Calculated properties

We ran transition-state theory on HSE06-D3(BJ)//r2SCAN+rVV10 on the etch step (*O)SiCl3 + HCl(g) + H2O(g) → *OH + H2O(g) + SiCl4(g) (HCl breaking the last Si-O back bond, with H2O as the proton's relay; once the site has reacted with 2 HCl) on α-cristobalite SiO2(101) with a surface Cl concentration of 4.9 × 10¹⁴ atoms/cm² (cell area 1.63 nm²) (remark: r2SCAN+rVV10 missed its lab check on barriers) and found that its decadic logarithm of the barrier-crossing rate constant in s⁻¹ from the adsorbed state at 25 °C is -17.4, its decadic logarithm of the barrier-crossing rate constant in s⁻¹ from the adsorbed state at 250 °C is -5.4 and its decadic logarithm of the barrier-crossing rate constant in s⁻¹ from the adsorbed state at 600 °C is 0.9.